Simulation summary

Task: estimate the r2SCAN+rVV10 result for Cs$_{2}$P$_{4}$S$_{11}$ (space group No. 5).
Answer: volume 26.3 Å³/atom

Task: estimate the HSE result for Ba3SnO4(O2) (space group Cmmm).
Answer: volume 16.6 Å³/atom

Task: estimate the r²SCAN result for BiBr$_{3}$La$_{2}$O$_{3}$ (space group No. 12).
Answer: volume 22.4 Å³/atom

Q: What does r2SCAN+rVV10 give for AsBa$_{3}$N (space group No. 62)?
A: The volume is 30.9 Å³/atom.